{"compound": "TiCoGa2", "space_group": "Cmcm", "method": "DFT-r2SCAN", "orbital-resolved DOS at EF for Ti 3d (eV⁻¹ per Ti atom)": 0.78, "orbital-resolved DOS at EF for Co 3d (eV⁻¹ per Co atom)": 0.75, "orbital-resolved DOS at EF for Ga 4s (eV⁻¹ per Ga atom)": 0.012, "orbital-resolved DOS at EF for Ga 4p (eV⁻¹ per Ga atom)": 0.15}
{"compound": "C14 MoBe2", "space_group": "P6_3/mmc, #194", "method": "DFT-r2SCAN", "orbital-resolved DOS at EF for Mo 4d (eV⁻¹ per Mo atom)": 0.53}